DFT results

Crystal & Symmetry & Case & Theory & Remark & Electron affinity [eV] \\
\hline
Cs3K2AuAs2(11-20) surface & R-3m, rhombohedral & 11.9 Å thin film & DFT (r2SCAN) & - & 1.5 \\
Cu2GeSe3(110) surface & Cmc2_1, orthorhombic & 11.7 Å thin film & OFR2 & - & 4.3 \\
Ag2ClBr(110) surface & I-42d, tetragonal & 10.6 Å thin film & HSEsol & - & 4.5 \\
NaSnF2Cl(001) surface & P2_1/m, monoclinic & 7.7 Å thin film & DFT (LDA) & - & 2.7 \\
Pt3S2Se4 & - & sheet & DFT (LDA) & - & 4.7 \\
Bi2Se2Te & R3m & sheet, 1 layer & HSE06+D3 & doubtful & 4.4 \\
PbAt2 & P6_3mc, hexagonal & 2D slab, 2-layer slab & rVV10 & - & 4.2 \\
In2Al3N5(100) surface & C2, monoclinic & 10.9 Å thin film & DFT-PBEsol & - & 3.6 \\
Sr5CaO6(010) surface & C2/m, monoclinic & 5.4 Å thin film & DFT (r2SCAN) & - & 1.4 \\
Tl2SeI4(101) surface & I4/mmm, tetragonal & 5.9 Å thin film & TASK & - & 3.4 \\
TiGa2F8(010) surface & C2/m, monoclinic & 6.9 Å thin film & HISS+SOC & - & 3.7 \\
LaBiO2Te(100) surface & I4mm, tetragonal & 8.1 Å thin film & HSE03 & - & 2.2 \\